Calculated properties

At the HSE06 hybrid DFT level, interstitial oxygen close to the interface between Al$_2$O$_3$ and GaN(0001) (3.2 Å into the GaN from interface 1, the Ga face, (0001), of GaN against Al2O3, bonded to 4 Ga at charge +2, bonded to 2 Ga + 1 N at charge 0) (remark: one site in one model; the defect moves or rebonds away from this site; this method missed its lab check) shows an isotropic part of the 14N hyperfine tensor at the atom with the largest spin, charge state +1 of 29.4 MHz. At the HSE06 hybrid DFT level, S_N at an interfacial N dangling bond with three Ga back-bonds in Si$_3$N$_4$ on the polar faces of GaN (at a depth of 1.0 Å in GaN, measured from interface 2 between its N face (000$\bar{1}$) and Si$_3$N$_4$) (remark: one site in one model; this method missed its lab check) shows an isotropic part of the 14N hyperfine tensor at the atom with the largest spin, charge state +1 of 35.1 MHz. At the HSE06 hybrid DFT level, the N_O substitutional defect near the SiO$_2$/Al$_{0.25}$Ga$_{0.75}$N interface, polar-face model (2.2 Å inside a-SiO$_2$, from interface 1, the metal face (0001) of Al$_{0.25}$Ga$_{0.75}$N against SiO$_2$, at a 2-fold Si-coordinated site) (remark: one site in one model; this method missed its lab check) shows an isotropic part of the 14N hyperfine tensor at the atom with the largest spin, charge state +2 of 28.9 MHz. According to HSE06 hybrid DFT, a Ga-site vacancy close to the HfO$_2$/GaN(0001) interface (0.9 Å into GaN from interface 1, Ga-polarity (0001) face of GaN touching HfO$_2$, 3 bonds to N and 1 to O) (remark: one site in one model; the defect moves or rebonds away from this site; this method missed its lab check) has an isotropic part of the 14N hyperfine tensor at the atom with the largest spin, charge state +2 of 45.5 MHz.